Compound, Space group, Theory, Atomic volume [A^3/atom]
Pt2AgB, R3m, PET-MAD-S 1.6 (machine-learned potential), 14.5